First-principles data

borophosphosilicate glass with three B and two P to 14 Si (modelled as Si28B6P4O75), reaction B-O + HBr → B-Br + H-O of one molecule with one B-O bond, at the bond with the lowest transition state found | r2SCAN on r2SCAN+rVV10 geometries (remark: barely checked against measurements; the glass is a bond-switching model; probably about 0.2 eV too low, to judge by coupled cluster on molecules; the attacked bond doesn't fully break) | activation barrier (from the molecule's lowest state beside the bond) 1.07 eV
α-Al2O3 (R-3c, no. 167), Pt hopping between interstitial positions, path: the lowest for long-range travel, charge +2 | r²SCAN (remark: a change of spin could lower the barrier; a rival form or path lies close; the supercell may bias an open shell's anisotropy; not checked against measurements) | migration barrier at a hydrostatic volume change of -1.5% 2.819 eV | migration barrier at a hydrostatic volume change of +1.5% 2.514 eV | migration barrier at -2% biaxial strain in the (001) plane 2.522 eV | migration barrier at +2% biaxial strain in the (001) plane 2.711 eV | migration barrier at -1% strain under uniaxial stress along [100] in the most favourable orientation 2.616 eV | migration barrier at +1% strain under uniaxial stress along [100] in the most favourable orientation 2.662 eV
near-interface C interstitial in the nitrided SiO2/4H-SiC(11-20) stack, 0.9 Å into the amorphous SiO2 from interface 2, bonded to 1 N at charge +2, bonded to 1 H + 1 O + 2 Si at charge -2, Fermi level at the VBM of 4H-SiC, against graphite | HISS (remark: one site in one model; not checked against measurements) | formation energy (charge +2) 3.93 eV | formation energy (charge +1) 4.32 eV | formation energy (charge 0) 4.62 eV
Ag (Fm-3m, no. 225), in tension along [111], other stresses relaxed | r²SCAN (remark: past the first instability in r2SCAN) | volume change (at 22.5% tensile strain) 14.3 % | volume change (at 23.8% tensile strain) 15.3 % | volume change (at 25% tensile strain) 16.2 %
C (Fd-3m), Mg on C's site next to Sn on C's site, charge +2, spin 1, about C3v symmetry, nucleus: Mg with 9 C at 1.82 to 2.05 Å and 1 Sn at 2.25 Å, part of the defect, 3.73 Å from the atom with the most spin | HSE06 (remark: probably depends on the cell's size) | quadrupole coupling eQVzz/h of ²⁵Mg 5.04 MHz | field-gradient asymmetry η 0.00 | net spin on the atom (in its Voronoi cell) 0.029 electrons | net s spin on the atom (in its PAW sphere) -0.001 electrons | net p spin on the atom (in its PAW sphere) 0.011 electrons | net d spin on the atom (in its PAW sphere) 0.017 electrons
alpha-quartz GeO2 (P3121, no. 152), H_i–H_i pair, charge +1, spin 1/2, about C1 symmetry, nucleus: O with 1 H at 0.98 Å and 2 Ge at 1.80 to 2.19 Å, 2.19 Å from the atom with the most spin | HSE06 (remark: this charge is never the stable one) | isotropic ¹⁷O hyperfine coupling a -219 MHz | axial ¹⁷O hyperfine coupling b (A∥ = a + 2b) -16.8 MHz | quadrupole coupling eQVzz/h of ¹⁷O 7.32 MHz | field-gradient asymmetry η 0.72 | net spin on the atom (in its Voronoi cell) 0.123 electrons | net s spin on the atom (in its PAW sphere) 0.024 electrons
monoclinic ZrO2, As_O defect, on the 4e site with 3 Zr + 1 O neighbours at a mean 2.21 Å, in the growth that favours it most, with chemical potentials relative to the elements of -0.21 eV for As and -4.39 eV for O | r2SCAN with HSE06 band edges (remark: an unsure finite-size correction; not checked against measurements) | formation energy with Fermi level at valence band top (charge +7) -10.57 eV | formation energy with Fermi level at valence band top (charge +6) -8.93 eV
amorphous indium-gallium oxide (3:1 In:Ga), O atom (bonded to 2 In and 1 Ga; 3.63 Å from the defect) at interstitial H (charge +1; as a hydroxyl; nearest metals Ga at 2.4 Å, In at 2.6 Å, In at 2.7 Å, In at 2.9 Å and In at 3.1 Å) | r²SCAN (remark: such values missed their lab check; a learned potential made the glass) | quadrupole coupling C_Q of ¹⁷O 5.82 MHz | field-gradient asymmetry η 0.32
adsorbed HCOOH on Ru(10-15) bearing 1.2 preadsorbed 2,4-dimethylpentadienyl (dmpd) groups per nm², 1.69 nm² cell, dmpd: 2,4-dimethylpentadienyl | rev-vdW-DF2 (remark: this method missed its lab check on clean surfaces; an adsorbed state may be short-lived; the clean surface's cell may differ in width) | change in adsorption energy from the clean surface (positive if weaker) 0.07 eV
β-phase Si3N4(0001), clean and reconstructed, one impact of a neutral 15 eV Ar atom, incident along the normal, on a line that passes 1.78 Å from N 0.8 Å below the top and 0.46 Å from Si 1.9 Å below the top, slab at 0 K, depths below the host's highest atom, negative above it | r2SCAN molecular dynamics (remark: one trajectory, not a mean) | kinetic energy of the slab (at 177.8 fs) 3.07 eV
gas-phase silylation reaction Ti(CH3)Cl3 + SiH2Cl2 → Ti(SiHCl2)(CH3)Cl2 + HCl | r2SCAN-D4//ωB97X-D3(BJ) (remark: not checked against measurements; the saddle lies below the separated products) | activation enthalpy at 298 K (from separated reactants, singlet path) 177.5 kJ/mol
4H-SiC, Cl_C–N_C pair, 4H polytype, charge +1, spin 1/2, on the hexagonal site of C and the hexagonal site of C, about C1 symmetry, nucleus: Cl with 3 Si at 2.21 to 2.43 Å, part of the defect, 2.43 Å from the atom with the most spin | DD-PBE0 on HSE06 geometries | quadrupole coupling eQVzz/h of ³⁵Cl 21.8 MHz | net spin on the atom (in its Voronoi cell) 0.020 electrons